Simulation summary

[PBE0-D3(BJ)] gas-phase reaction SiCl4(PH3) → SiCl4 + PH3 (remark: a ligand is only loosely held): Si-P distance to the leaving ligand in the reactant = 4.159 Å, total Wiberg-Mayer bond order to the leaving ligand = 0.00, Bader charge on the leaving ligand in the reactant = 0.01 e, electronic dissociation energy to unrelaxed fragments = 9 kJ/mol
[r2SCAN+rVV10] monoclinic (P21/c) ZrO2 with Y on 6.25% of the cation sites and Ta on 6.25% of the cation sites, clamped to the polar phase's (001) plane at -2% biaxial strain, in its own lowest orientation, one quasi-random Zr28Y2Ta2O64 cell: monoclinic angle = 97.8 degrees, volume per cation site = 34.10 Å³, mean in-plane stress (positive if tensile) = -9.5 GPa
[r2SCAN] amorphous In-Ga-Zn-O (In:Ga:Zn = 5:1:6), Zn atom (neighbours O at 1.92, 1.98 and 1.99 Å; H at 1.71 Å; nearest metal Zn at 3.01 Å; 1.71 Å from the defect) at an O vacancy holding two H (charge +1; as two H on metals; the missing O was bonded to 4 Zn; nearest metals Zn at 1.8 Å, Zn at 1.9 Å, Zn at 1.9 Å, Zn at 2.1 Å and Ga at 3.5 Å) (remark: a learned potential made the glass; the structure isn't a minimum in HSE06; this form is never the stable one in HSE06): net s spin on the atom (in its PAW sphere) = 0.004 electrons, net p spin on the atom (in its PAW sphere) = 0.013 electrons, net d spin on the atom (in its PAW sphere) = 0.021 electrons
[r2SCAN ΔSCF on r2SCAN+rVV10 geometries] amorphous SiO2 with 4.1 OH per nm², S atom (in a molecule with no bond to the surface; bonded to 3 O and C) of intact adsorbed MeSO3H, coverage 0.69 per nm² (remark: its lab check passed, but had no case like this; one small patch, and a learned potential made the glass; the surface is metastable, as it has a lower form): core-level S 2p3/2 binding energy (from the vacuum level of the adsorbate-free surface, calibrated to one measured line) = 174.30 eV
[r2SCAN+rVV10] calcium- and zirconium-codoped wurtzite GaN, with 8.33% and 8.33% of cation sites occupied, respectively, stress-free, one quasi-random Ga40Ca4Zr4N48 cell: mean Bader charge of Ga = 1.65 e, mean Bader charge of Ca = 1.46 e, mean Bader charge of Zr = 2.31 e, mean Bader charge of N = -1.69 e
[PBE0-D3(BJ) on r2SCAN+rVV10 geometries] amorphous-phase Hf2Si2O5N2, reaction Si-O + H2O → Si-OH + H-O of one molecule with one Si-O bond, at one 1.59 Å bond picked as typical, with the attacked Si bonded to 4 O, and the leaving O to 1 Si and 1 Hf at an angle of 129° to the bond (remark: the same calculation in r2SCAN+rVV10 missed its lab check on reaction energies; a learned potential made the glass; other bonds change too; the search is unsure in glasses with a metal; the attacked bond doesn't fully break): reaction energy (from the free gas and the empty glass, negative if favourable) = 0.18 eV
[RPBE] O2 adsorbed at the bare (110) facet of NiAl, coverage 1.08 per nm², reacted: split into 2 × O (on Al and Ni), 1 O-O bond opened (remark: the same calculation in r2SCAN+rVV10 missed its lab check): reactive adsorption energy from the gas (negative if exothermic) = -5.61 eV
[r2SCAN+rVV10] ZrCp(NMe2)3 adsorbed on Mo(110), with half a layer of O in threefold hollows (2×1), coverage 0.89 per nm², intact (remark: at best metastable, as a reacted form is lower in r2SCAN+rVV10): shortest bond from adsorbate N to surface Mo = 2.38 Å, shortest bond from adsorbate Zr to surface O = 2.16 Å, largest change in Zr-N bond length on adsorption = 0.344 Å, largest change in Zr-C bond length on adsorption = 0.067 Å, largest change in C-N bond length on adsorption = 0.033 Å
[harmonic transition-state theory on rev-vdW-DF2] CHNH2(ads) → CNH2(ads) + H(ads) on Si-terminated RhSi(011) (MnP type, axes b < a < c) (remark: this method missed its lab check on barriers): log10 of the forward rate constant in s⁻¹ (200 °C) = -1.3, log10 of the forward rate constant in s⁻¹ (300 °C) = 1.2, log10 of the forward rate constant in s⁻¹ (400 °C) = 2.9, log10 of the backward rate constant in s⁻¹ (300 °C, per site at unit coverages) = 5.6
[ωB97M-V//r2SCAN+rVV10] hydroxylated monoclinic ZrO2(-111), with 4.5 bridging OH per nm², carrying the product of O-H* + RuCp2 → O-Ru(C5H5)* + CpH, reaction Ru(C5H5)* + H2 → RuH(C5H5)* + H* (with that H on an atom that held the fragment), 1.33 nm² cell (remark: not checked against measurements; a lower path may exist; the precursor's own reaction is doubtful): activation barrier (from the adsorbed state) = 1.05 eV, transition-state energy (relative to the separated reactants) = 0.93 eV
[r2SCAN] amorphous InGaZnO4 of low density (4.75 g/cm³), In atom (bonded to 5 O; 2.79 Å from the defect) at interstitial H (charge -1; as H on metal; nearest metals In at 1.9 Å, In at 2.1 Å, In at 2.8 Å, In at 2.8 Å and Zn at 2.9 Å) (remark: such values missed their lab check, which had only other elements; a learned potential made the glass; the structure isn't a minimum in HSE06; usually not the lowest form at this charge; the sign means little, as η is near 1): quadrupole coupling C_Q of ¹¹⁵In = -142 MHz, field-gradient asymmetry η = 0.97
[r2SCAN] near-interfacial V_O defect with one N atom added, a-HfO2 on a-In3GaZn2O8, 0.0 Å into the amorphous HfO2 from interface 2 (remark: one site in one model; one charge is only metastable; the glass itself may hold the carrier; includes a wider rearrangement of the stack; the same calculation in HSE06 missed its lab check): transition level above valence band of amorphous In3GaZn2O8 (+2/+1) = 1.41 eV
[rev-vdW-DF2] reaction 3 CoSi(s) + CoH(PF3)4(g) → 4 CoP(s) + 3 SiF4(g) + 1/2 H2(g) (remark: this method missed its lab check, putting depositions too far uphill): electronic reaction energy = -9.28 eV, reaction free energy with each gas at 1 bar (200 °C) = -10.98 eV, reaction free energy with each gas at 1 bar (300 °C) = -11.29 eV, reaction free energy with each gas at 1 bar (400 °C) = -11.61 eV
[ωB97M-V/C-PCM//B3LYP-D4] Si(OH)3-NH2 + H2O reaction in aqueous solution (Si–N cleavage, silicon nitride cluster model), no further explicit waters, etchant at 1 mol/L, associative path (remark: this method missed its lab check; the change with temperature is unreliable; ωB97M-V's Si-N barriers are far below those from measured etch rates): log10 of the Eyring rate per bond in s⁻¹ (80 °C, in pure water) = -2.4, log10 of the Eyring rate per bond in s⁻¹ (160 °C, in pure water) = -0.4
[transition-state theory on optB88-vdW//r2SCAN+rVV10] clean Co(0001) surface, bis(ethylcyclopentadienyl)ruthenium adsorbed on a full inhibitor layer of acetic acid (bound by AcOH → C2H3O2* + ½ H2; 6.8 per nm²), 1.47 nm² cell, gas at 10 Pa (remark: not checked against measurements; with estimated vibrations): log10 of the equilibrium fractional coverage by the intact molecule, ignoring reactions (250 °C) = -7.5
[r2SCAN+rVV10] Pca2₁ ZrO2 with In on 3.12% and Nb on 3.12% of the cation sites, stress-free, one quasi-random Zr30InNbO64 cell, uniform polarization reversal with the polar and spacer layers swapping roles (remark: not checked against measurements; the band's highest image may be no saddle; another path to the same state is lower): switching barrier = 96.9 meV per formula unit